Ca3AsN [Pm-3m] | r2SCAN+rVV10 | net magnetic moment μ: 0.0 μ_B/atom
Li2CuGe [F-43m] | r2SCAN | net magnetic moment μ: 0.0 μ_B/atom
NaSnP(0001) slab [P63mc, #186] | r2SCAN+rVV10 (remark: may be polar) | surface energy: 0.8 J/m2
C6H4N2S4 [P21/c, #14] | r2SCAN+rVV10 | formation energy from the elements: 0.2 eV atom⁻¹
BiInS [C2/m], (100) surface | r2SCAN+rVV10 | ionization potential: 4.9 eV
Zr4GaN2(0001) slab [P63/mmc, #194] | PBEsol | surface energy: 2.0 J/m2
hexagonal Pd2Ge | r2SCAN | formation energy from the elements: -0.5 eV atom⁻¹
orthorhombic perovskite BiInO3 [Pna21, #33] | r2SCAN | compression modulus: 105 GPa